Simulation summary

Gd2AsO2 [I4/mmm] by GGA-PBEsol -> volume 18.2 Å³ per atom
NaLaHf2O6 (sodium lanthanum hafnium oxide) [P4/mmm] by GGA-PBEsol -> theoretical band gap 3.54 eV
MnFeNi6 intermetallic [Fm-3m], under biaxial strain of -2.25% in the (001) plane, other dimensions fixed by GGA-PBE -> density of states within about 0.2 eV of the Fermi level 0.780 states/eV per atom, spin polarisation near the Fermi level -25.93 %, largest spin moment on one atom 2.982 μB
zirconium disulfide (ZrS2), freestanding sheet, biaxial in-plane strain ε = +2% by r²SCAN -> electron affinity 5.13 eV
RuNiAl2 [P4/mmm] by PET-OMat-S (machine-learned potential) -> lowest optical phonon at the zone centre (negative if imaginary) 160.8 cm⁻¹
Ta2NbGe6 [C222] by GGA-PBE -> lattice constant a 5.004 Å, lattice constant b 8.666 Å, lattice constant c 6.806 Å, density 10.02 g/cm³, mean distance to the nearest neighbour 2.683 Å
h-BN [P63/mmc] by DFT-LDA (remark: doubtful) -> hole mass (harmonic mean over directions) 0.954 m_e
TaNbC (tantalum niobium carbide) [P3m1] by PET-OMat-S (machine-learned potential) -> volume 14.1 Å³ per atom